Calculated properties

Compound	Symmetry	Case	Theory	Remark	Result
Hf2VCN2	Imm2	-	HSE06	not the ground state; doubtful: it includes the strain energy of another functional's geometry	E_f -1.28 eV atom⁻¹
anatase TiO2	I41/amd	+2% biaxial strain in the (100) plane, other dimensions held	r2SCAN	-	average nearest-neighbour interatomic distance 1.957 angstrom; minimum distance from Ti to its nearest neighbors 1.947 angstrom; longest center-to-vertex distance in the Ti coordination polyhedron 2.029 angstrom